compound, case, method, shortest bond from adsorbate F to surface Mg [angstrom], largest Δr(C–F) upon adsorption [angstrom]
CF4 adsorbed on bare MgO(100), "coverage 0.71 per nm², intact", r2SCAN+rVV10, 2.63, -0.006